Cu2CdSiS2Se2 (C2)
functional: r2SCAN+D4+SOC
E_f: -0.58 eV per atom